DFT results

compound, case, theory, remark, "μ⊥(products adsorbed) − μ⊥(initial surface) per cell, positive toward the vacuum [e Å]"
"bare Si0.5Ge0.5(100) surface, buckled-dimer p(2×2) phase", "etch step COF2(g) → COF (on 1 Ge and 1 Si) + F (on 1 Si) (COF2 breaking its C-F bond), supercell cross-section 1.22 nm²", r2SCAN+rVV10, one random arrangement of the alloy, -0.02